DFT results

With DFT-r2SCAN, we obtain for ZrTa3Pt2Ge4 [Cm] a calculated density of 12.96 g/cm^3, an average nearest-neighbor distance of 2.551 Å, an a-axis length of 10.58 Å, a unit-cell edge length b of 3.696 Å, a lattice parameter c of 9.730 Å and a β (conventional cell) of 117.7 degrees. With DFT-PBEsol, we obtain for Rh3Cu3Ni2 [Amm2] a calculated density of 10.62 g/cm^3, an average nearest-neighbor distance of 2.535 Å, an a-axis length of 3.638 Å, a unit-cell edge length b of 7.262 Å, a lattice parameter c of 7.303 Å and a mean bond length at the Ni site for 12-fold coordination of 2.564 Å. Calculations on MgCo2O3 [Immm] with DFT-r2SCAN (remark: not the ground state) yield a calculated density of 5.553 g/cm^3, an average nearest-neighbor distance of 2.099 Å, an a-axis length of 3.032 Å, a unit-cell edge length b of 4.197 Å, a lattice parameter c of 8.939 Å and a mean bond length at the Co site for 4-fold coordination of 2.115 Å. With DFT-HSE06, we obtain for Hg2Al3GaSe4Te4 [C2] a calculated density of 5.533 g/cm^3, an average nearest-neighbor distance of 2.519 Å, an a-axis length of 8.746 Å, a unit-cell edge length b of 11.26 Å, a lattice parameter c of 8.403 Å and a β (conventional cell) of 91.06 degrees. Calculations on Hf8Ni4AsP3 [Cm] with DFT-r2SCAN yield a calculated density of 11.64 g/cm^3, an average nearest-neighbor distance of 2.477 Å, an a-axis length of 10.36 Å, a unit-cell edge length b of 7.186 Å, a lattice parameter c of 7.520 Å and a β (conventional cell) of 111.1 degrees. Calculations on MgPt2AlGa [Fmm2] with DFT-r2SCAN yield a calculated density of 10.21 g/cm^3, an average nearest-neighbor distance of 2.578 Å, a unit-cell edge length b of 8.617 Å, a mean bond length at the Ga site for 4-fold coordination of 2.579 Å and a mean bond length at the Al site for 4-fold coordination of 2.592 Å. Calculations on Hf3ZrNi4Ga2Sb2 [C2] with DFT-HSE06 yield a calculated density of 9.799 g/cm^3, an average nearest-neighbor distance of 2.544 Å, an a-axis length of 8.420 Å, a unit-cell edge length b of 11.89 Å, a lattice parameter c of 5.954 Å and a β (conventional cell) of 135.0 degrees. With DFT-r2SCAN, we obtain for Ta8Ga2AlGeC4 [Imm2] a calculated density of 12.68 g/cm^3, an average nearest-neighbor distance of 2.331 Å, an a-axis length of 3.125 Å, a unit-cell edge length b of 26.98 Å, a lattice parameter c of 5.389 Å and a mean bond length at the Al site for 12-fold coordination of 2.958 Å. With DFT-r2SCAN, we obtain for ZrNi8 [I4/mmm] a calculated density of 8.947 g/cm^3, an average nearest-neighbor distance of 2.443 Å, an a-axis length of 7.613 Å, a lattice parameter c of 3.591 Å and a mean bond length at the Ni site for 12-fold coordination of 2.532 Å. Calculations on Fe5Co3Pd2 [C2/m] with DFT-r2SCAN yield a calculated density of 8.946 g/cm^3, an average nearest-neighbor distance of 2.464 Å, an a-axis length of 13.36 Å, a unit-cell edge length b of 3.939 Å, a lattice parameter c of 5.100 Å and a β (conventional cell) of 112.3 degrees. With DFT-r2SCAN, we obtain for Ba4C4BrCl [C2] a calculated density of 4.338 g/cm^3, an average nearest-neighbor distance of 2.282 Å, an a-axis length of 15.69 Å, a unit-cell edge length b of 4.607 Å, a lattice parameter c of 7.719 Å and a β (conventional cell) of 102.1 degrees. With DFT-PBEsol, we obtain for BaCa3Ru4O12 [Pm] a calculated density of 6.111 g/cm^3, an average nearest-neighbor distance of 2.059 Å, an a-axis length of 5.430 Å, a unit-cell edge length b of 7.734 Å, a lattice parameter c of 5.524 Å and a β (conventional cell) of 90.24 degrees. With DFT-r2SCAN, we obtain for Mg4In2AsPN8 [Pm] a calculated density of 4.591 g/cm^3, an average nearest-neighbor distance of 1.860 Å, an a-axis length of 5.280 Å, a unit-cell edge length b of 6.525 Å, a lattice parameter c of 5.720 Å and a β (conventional cell) of 90.15 degrees. Calculations on Cd3HgZn6S10 [Pm] with DFT-PBEsol yield a calculated density of 4.846 g/cm^3, an average nearest-neighbor distance of 2.359 Å, an a-axis length of 6.762 Å, a unit-cell edge length b of 3.912 Å, a lattice parameter c of 16.36 Å and a β (conventional cell) of 97.95 degrees. With DFT-r2SCAN, we obtain for Y6AsPSb4 [Cmmm] a calculated density of 5.590 g/cm^3, an average nearest-neighbor distance of 2.951 Å, an a-axis length of 6.071 Å, a unit-cell edge length b of 18.15 Å, a lattice parameter c of 6.073 Å and a mean bond length at the P site for 6-fold coordination of 2.969 Å. Calculations on Nb6CuPb [Pm-3] with DFT-r2SCAN yield a calculated density of 9.604 g/cm^3, an average nearest-neighbor distance of 2.616 Å, a mean bond length at the Cu site for 12-fold coordination of 2.902 Å and a mean bond length at the Pb site for 12-fold coordination of 2.948 Å. With DFT-r2SCAN, we obtain for Cs8AgAu3Bi4 [C2/m] a calculated density of 6.058 g/cm^3, an average nearest-neighbor distance of 3.220 Å, an a-axis length of 16.78 Å, a unit-cell edge length b of 11.90 Å, a lattice parameter c of 8.158 Å and a β (conventional cell) of 119.1 degrees. With DFT-r2SCAN, we obtain for CsHg2TlTe3Se [P1] a calculated density of 6.119 g/cm^3, an average nearest-neighbor distance of 2.771 Å, an a-axis length of 7.318 Å, a unit-cell edge length b of 7.557 Å, a lattice parameter c of 7.623 Å and a mean bond length at the Te site for 2-fold coordination of 2.770 Å. Calculations on BaCa3Zn4Sn4 [Cm] with DFT-PBEsol yield a calculated density of 5.608 g/cm^3, an average nearest-neighbor distance of 2.857 Å, an a-axis length of 17.56 Å, a unit-cell edge length b of 4.674 Å, a lattice parameter c of 8.069 Å and a β (conventional cell) of 117.3 degrees. With DFT-r2SCAN, we obtain for HfTiPd [Pnma] a calculated density of 10.07 g/cm^3, an average nearest-neighbor distance of 2.582 Å, an a-axis length of 6.406 Å, a unit-cell edge length b of 4.420 Å, a lattice parameter c of 7.755 Å and a mean bond length at the Pd site for 9-fold coordination of 2.803 Å. With DFT-r2SCAN, we obtain for Mg2GeSi2O8 [C2/m] a calculated density of 3.743 g/cm^3, an average nearest-neighbor distance of 1.709 Å, an a-axis length of 12.12 Å, a unit-cell edge length b of 2.945 Å, a lattice parameter c of 9.328 Å and a β (conventional cell) of 125.5 degrees. Calculations on Mo3PtSe2S2Te4 [Cm] with DFT-r2SCAN yield a calculated density of 7.215 g/cm^3, an average nearest-neighbor distance of 2.514 Å, an a-axis length of 12.51 Å, a unit-cell edge length b of 7.246 Å, a lattice parameter c of 7.452 Å and a β (conventional cell) of 124.1 degrees. Calculations on Sb2Si3S9 [P63/m] with DFT-HSE06 yield a calculated density of 2.660 g/cm^3, an average nearest-neighbor distance of 2.168 Å, an a-axis length of 8.449 Å, a lattice parameter c of 12.45 Å and a mean bond length at the Sb site for 3-fold coordination of 2.463 Å. With DFT-PBEsol, we obtain for Fe2Rh4Pt3 [C2/m] (remark: not the ground state) a calculated density of 14.97 g/cm^3, an average nearest-neighbor distance of 2.640 Å, an a-axis length of 8.440 Å, a unit-cell edge length b of 3.818 Å, a lattice parameter c of 8.034 Å and a β (conventional cell) of 108.2 degrees. Calculations on OsHCl6 [C2/m] with HSE06+D3 yield a calculated density of 3.323 g/cm^3, an average nearest-neighbor distance of 1.999 Å, an a-axis length of 6.525 Å, a unit-cell edge length b of 10.99 Å, a lattice parameter c of 6.161 Å and a β (conventional cell) of 114.0 degrees. With DFT-PBEsol, we obtain for Au12InSb3 [Fmm2] a calculated density of 15.87 g/cm^3, an average nearest-neighbor distance of 2.910 Å, a mean bond length at the In site for 12-fold coordination of 2.950 Å and a mean bond length at the Sb site for 12-fold coordination of 2.990 Å. Calculations on LaCu2Au [Cmcm] with DFT-r2SCAN yield a calculated density of 9.499 g/cm^3, an average nearest-neighbor distance of 2.725 Å, an a-axis length of 6.411 Å, a unit-cell edge length b of 11.55 Å, a lattice parameter c of 4.371 Å and a mean bond length at the Au site for 12-fold coordination of 3.054 Å. Calculations on Cd2ZnHg5S6Se2 [P1] with DFT-PBEsol yield a calculated density of 6.751 g/cm^3, an average nearest-neighbor distance of 2.489 Å, an a-axis length of 7.960 Å, a unit-cell edge length b of 7.960 Å, a lattice parameter c of 8.286 Å and a mean bond length at the Zn site for 4-fold coordination of 2.375 Å. Calculations on Sr4Te3S [Pm-3m] with DFT-PBEsol yield a calculated density of 4.668 g/cm^3, an average nearest-neighbor distance of 3.241 Å, an a-axis length of 6.481 Å, a mean bond length at the Te site for 6-fold coordination of 3.241 Å and a mean bond length at the S site for 6-fold coordination of 3.241 Å. With DFT-r2SCAN, we obtain for KNi2TeSe [Cmcm] a calculated density of 5.477 g/cm^3, an average nearest-neighbor distance of 2.596 Å, an a-axis length of 5.977 Å, a unit-cell edge length b of 13.08 Å, a lattice parameter c of 5.630 Å and a mean bond length at the Te site for 4-fold coordination of 2.515 Å. With DFT-r2SCAN, we obtain for Cd2SnGeAs4 [P-42m] a calculated density of 5.527 g/cm^3, an average nearest-neighbor distance of 2.540 Å, a mean bond length at the Ge site for 4-fold coordination of 2.483 Å and a mean bond length at the Sn site for 4-fold coordination of 2.647 Å. Calculations on RuPt8 [I4/mmm] with DFT-r2SCAN yield a calculated density of 20.25 g/cm^3.